| crystal | symmetry | method | result |
|---|---|---|---|
| monoclinic KAcSiSe4 | P21/m, monoclinic | r²SCAN+rVV10 | average Bader volume per K atom 22.3 Å³; average Bader volume per Ac atom 25.3 Å³; average Bader volume per Si atom 7.8 Å³; average Bader volume per Se atom 38.0 Å³ |
| Ca2MgIn8 | P4/mmm | DFT-r2SCAN | average volume per atom 26.1 A^3/atom |
| triclinic C10H9ClN2O6 | P-1, triclinic | r²SCAN+rVV10 | per-atom electron population of the occupied C(2p) states 2.7; centroid of the occupied C 2p PDOS (E_VBM = 0) -4.17 eV; per-atom electron population of the occupied H(1s) states 0.7; centroid of the occupied H 1s PDOS (E_VBM = 0) -4.29 eV; per-atom electron population of the occupied O(2p) states 4.4; centroid of the occupied O 2p PDOS (E_VBM = 0) -3.09 eV |
| Sn3O2F2 | Pnma | r²SCAN+rVV10 | per-atom electron population of the occupied Sn(5s) states 1.6; centroid of the occupied Sn 5s PDOS (E_VBM = 0) -4.46 eV; per-atom electron population of the occupied Sn(5p) states 1.2; centroid of the occupied Sn 5p PDOS (E_VBM = 0) -3.29 eV; per-atom electron population of the occupied O(2p) states 5.0; centroid of the occupied O 2p PDOS (E_VBM = 0) -4.25 eV |